DFT results

We ran r²SCAN on La$_2$SiC in No. 1 and found that its mean Bader charge (La) is 1.42 e, its mean Bader charge (Si) is -1.80 e and its mean Bader charge (C) is -1.04 e.